Calculations on arsenic-site bromine in ordered In0.75Al0.25As in P-43m, #215 (atomically ordered alloy, growth limit most favourable to defect formation, bromine and arsenic chemical potentials of -1.55 and -0.72 eV, respectively, measured from the elements) with r²SCAN+rVV10 with HSE06 band edges + a hydrogenic model with r²SCAN's band mass (remark: not checked against measurements) yield a formation energy with Fermi level at valence band top (charge +1) of 0.94 eV and a formation energy with Fermi level at valence band top (charge 0) of 1.97 eV.

With r²SCAN with HSE06 band edges, we obtain for Au_Ga in cubic ordered Ga₀.₈₇₅Al₀.₁₂₅As in F4̄3m (ordered alloy, lattice site 4a, coordination shell As ×4 at avg. 2.46 Å, best-case growth for forming this defect, Δμ(Au) = 0 eV, Δμ(Ga) = -0.83 eV w.r.t. the pure elements) (remark: not checked against measurements) a formation energy with Fermi level at valence band top (charge -1) of 2.04 eV, a formation energy with Fermi level at valence band top (charge -2) of 2.99 eV and a formation energy with Fermi level in mid gap of 1.29 eV.